crystal & case & theory & remark & z_max(molecules) − z_max(uncoated surface), excluding H atoms [Å] \\
\hline
adsorbate-free monoclinic ZrO2(-111) surface & ordered monolayer of the sulfonic acid C10H5F17O3S (R-SO3H → RSO3* + H*, R = 1H,1H,2H,2H-perfluorodecyl, H* on a surface anion), grafting density 3.38 molecules/nm², 3 per simulation cell & rev-vdW-DF2 & this kind of calculation missed its lab check & 13.6 \\
clean Au(111) & ordered monolayer of the carboxylic acid C12H25NO2 (R-COOH → RCOO* + ½ H2, R = 11-aminoundecyl), grafting density 5.49 molecules/nm², 2 per simulation cell & rev-vdW-DF2 & this kind of calculation missed its lab check; without the herringbone reconstruction & 16.0 \\